| compound | case | theory | remark | shortest adsorbate-to-substrate O–Rh bond distance [angstrom] | d(O–O) in the adsorbate [angstrom] |
|---|---|---|---|---|---|
| O2 on O/Rh(211) at an O precoverage of 16.9 atoms/nm² | surface cell area 1.07 nm² | rev-vdW-DF2 | the surface itself rearranges; the layer rearranges into a higher form than its reference, and a lower one may exist; the layer has a lower arrangement that the search missed; may include a further rebuilding of the surface; the layer is metastable | 1.92 | 1.34 |